Q: What does phonons alone in PBEsol, at 300 K give for CsAuZn [P4/nmm]?
A: The electron MFP at room temperature is 7.5 nm.